According to DFT (r2SCAN), LaPdSb [P6_3/mmc, #194] (no spin) has a shear modulus μ of 34 GPa and a Young's modulus of 90 GPa.

According to r2SCANh, Sr3N2(CN2)2 [P-1, #2] has a computed energy gap of 2.2 eV.